Calculated properties

## gaseous SiMe4, name: tetramethylsilane
G0W0@ωB97X-D3(BJ)//ωB97X-D3(BJ) results
remark: not checked against measurements
binding energy of occupied level 6 (counted from the highest, with levels of like energy grouped): 22.0 eV
binding energy of occupied level 7 (counted from the highest, with levels of like energy grouped): 23.1 eV

## gaseous AsOF, name: fluorooxoarsenic
G0W0@ωB97X-D3(BJ)//ωB97X-D3(BJ) results
remark: not checked against measurements
binding energy of occupied level 6 (counted from the highest, with levels of like energy grouped): 30.3 eV
binding energy of occupied level 7 (counted from the highest, with levels of like energy grouped): 36.8 eV